Al<sub>2</sub>Pt<sub>2</sub>VTa (P-4m2, no. 115) by vdW-DF-C09 -> heat of formation -0.52 eV/atom
CuAuTiMg (F-43m, no. 216) by r2SCAN -> heat of formation -0.31 eV/atom
CaAuSb (P63mc) by revTPSS (remark: doubtful: it includes the strain energy of another functional's geometry) -> heat of formation -0.80 eV/atom
AgSr<sub>2</sub>Sb (R-3m, no. 166) by rVV10 -> heat of formation -0.74 eV/atom
PtTa (Pmma, no. 51) by r2SCAN+SOC -> heat of formation -0.66 eV/atom
BaSr3Bi2O (Immm) by PBEsol+D3 -> heat of formation -1.62 eV/atom
Sr<sub>4</sub>Ba<sub>2</sub>Se<sub>3</sub>Te<sub>3</sub> (C2/m, no. 12) by vdW-DF3-opt1 -> heat of formation -1.96 eV/atom
AlGa<sub>2</sub>Ir<sub>3</sub> (P4/mmm, no. 123) by HSE06 -> heat of formation -0.77 eV/atom
Au<sub>2</sub>SrBa<sub>4</sub>S<sub>8</sub> (I4/mmm, no. 139) by r2SCAN -> heat of formation -1.64 eV/atom
K<sub>2</sub>CsBr<sub>3</sub> (I4/mmm, no. 139) by r2SCAN -> heat of formation -2.06 eV/atom
InKGe<sub>2</sub>O<sub>6</sub> (C2/c, no. 15) by MACE-MPA-0 (machine-learned potential) -> heat of formation -1.87 eV/atom
Cu<sub>2</sub>MgGeSe<sub>3</sub>Te (Cm, no. 8) by r2SCAN -> heat of formation -0.51 eV/atom
Cu<sub>5</sub>Co (Cmmm, no. 65) by r2SCAN -> heat of formation 0.08 eV/atom
In<sub>6</sub>PAs<sub>4</sub>Sb (P3m1, no. 156) by rSCAN -> heat of formation -0.33 eV/atom
CdMg<sub>2</sub>CaO<sub>4</sub> (Cmmm, no. 65) by MACE-MPA-0 (machine-learned potential) -> heat of formation -2.34 eV/atom
ordered PbSi<sub>0.25</sub>Ge<sub>0.75</sub> (P3m1, no. 156) by PBEsol -> heat of formation 0.33 eV/atom
LaRb<sub>3</sub>Cl<sub>6</sub> (C2/m, no. 12) by WC (remark: doubtful: it includes the strain energy of another functional's geometry) -> heat of formation -2.19 eV/atom
AlS (aluminium monosulfide) (Fmm2, no. 42) by r2SCAN+rVV10 -> heat of formation -1.07 eV/atom
Ba2Bi2O5 (P4/mmm) by PBEsol -> heat of formation -1.90 eV/atom
Lu2S2BrI (Pmm2) by rVV10 -> heat of formation -2.06 eV/atom
cubic CsO<sub>4</sub>Cl by LDA -> heat of formation -1.02 eV/atom; vs experimental value: CsO4Cl (H0_2, Pnma): formation enthalpy = -434.4 kJ/mol (298.15 K)
CdCu<sub>2</sub>GeS<sub>2</sub>Se<sub>2</sub> (Fmm2, no. 42) by SevenNet-l3i5 (machine-learned potential) -> heat of formation -0.38 eV/atom
HfGe<sub>3</sub>Zr<sub>4</sub>N<sub>2</sub> (Fmmm, no. 69) by r2SCAN+SOC -> heat of formation -0.38 eV/atom
Pd2LiCd5 (Cmmm) by HSE06 (remark: doubtful: it relaxed to a cell whose proportions differ from the given one's by over 8%) -> heat of formation -0.39 eV/atom
Ni<sub>5</sub>Nb (Cmmm, no. 65) by vdW-DF-cx (remark: doubtful: it includes the strain energy of another functional's geometry) -> heat of formation -0.19 eV/atom
RhNi<sub>3</sub>Ta<sub>2</sub> (R-3m, no. 166) by r2SCAN+rVV10 -> heat of formation -0.27 eV/atom
Bi<sub>3</sub>Al<sub>2</sub>In (Imm2, no. 44) by r2SCAN -> heat of formation -0.03 eV/atom
Ir<sub>2</sub>Ti<sub>2</sub>Ca (I4/mmm, no. 139) by r2SCAN-L -> heat of formation -0.78 eV/atom
HgTi<sub>2</sub>I<sub>2</sub>Br<sub>2</sub> (C2/m, no. 12) by PET-OMAD-S (machine-learned potential) -> heat of formation -0.91 eV/atom
MgAl5 (P-62m) by PET-OMat-S (machine-learned potential) -> heat of formation 0.04 eV/atom
HfTeSe2S2 (P-1) by r2SCAN+D3(BJ) -> heat of formation -0.84 eV/atom
Rh<sub>2</sub>TaZr (P4/mmm, no. 123) by SevenNet-0 (machine-learned potential) (remark: doubtful: it relaxed to a cell whose proportions differ from the given one's by over 8%) -> heat of formation -0.61 eV/atom